DFT results

intermetallic AgCu5 (010) [Cmmm] (thickness t = 16.4 Å) was studied in HISS (remark: doubtful: it includes the strain energy of another functional's geometry), where its surface formation energy equals 1.5 J/m^2.

intermetallic YTi2Ru3 [P4/mmm] was studied in DFT (PBEsol), where its formation energy equals -0.5 eV per atom.

Au replacing Sn (site 2 of 4) in ordered PbSn2Se2.5Te0.5 [P3m1] (1 in every 12 substituted) was studied in SG4, where its calculated ε(lowest unoccupied) − ε(highest occupied) equals 0.000 eV.

Within DFT (r2SCAN), intermetallic TiRh6Al5 (010) [Cmmm] (thickness t = 6.3 Å) is found to have a work function of 4.8 eV.

Li replacing Si in nickel orthosilicate spinel (1 in every 4 substituted) was studied in DFT (PBEsol), where its unit-cell edge length a equals 8.038 Å, its average distance from the dopant site to its 4 nearest neighbors equals 1.970 Å and its ΔV/V (per-atom volumes) equals 0.700 %.

Within DFT (PBEsol), the (101) surface of Ta4CoAl [P4/mcc] (7.8 Å film) is found to have a work function of 4.4 eV.

intermetallic Mn3Fe2Co3 [Pmm2] was studied in MACE-MPA-0 (machine-learned potential), where its isotropic shear modulus μ (Hill approximation) equals 84.04 GPa, its VRH Young's modulus equals 212.8 GPa, its highest Gamma-point phonon wavenumber of the calculated cell equals 224.2 cm^-1, its Mn3Fe5–Mn3Co5 mixing energy (Pmm2 endmembers as reference) equals -8.095 meV per atom, its Poisson's ratio from the Hill-averaged bulk and shear moduli equals 0.266 and its speed of sound (longitudinal, polycrystalline) equals 5.495 km s⁻¹.

Within DFT (PBEsol), Sb replacing Te (next to 5 Mn) in manganese aluminum telluride Mn3AlTe6 [P1] (1 in every 18 substituted) is found to have a unit-cell edge length a of 3.938 Å, a cell length b of 6.853 Å, a cell length c of 9.614 Å, an average distance from the dopant site to its 5 nearest neighbors of 2.711 Å and a ΔV/V (per-atom volumes) of -0.260 %.

Within hybrid DFT (HSE06), intermetallic V3Mo3Al (001) [P-1] (thickness t = 11.4 Å) is found to have a DOS within ~0.2 eV of EF of 0.658 states/eV per atom.

A neutral Te-on-Pt antisite (site 4 of 4) in ordered PtSe1.5Te0.5 [P3m1] (36-atom cell, μi = μi(pure element)) was studied in r2SCAN+D3(BJ), where its formation energy equals 1.8 eV.

Within BEEF-vdW, a (100) slab of calcium copper phosphide CaCu2P2 [P4/nmm] (thickness t = 6.0 Å) (remark: doubtful: it includes the strain energy of another functional's geometry) is found to have a surface formation energy of 0.8 J/m^2.

Within DFT (PBEsol), ordered TiTa0.5Nb1.5 (010) [P-1] (thickness t = 16.0 Å) is found to have a DOS within ~0.2 eV of EF of 1.456 states/eV per atom.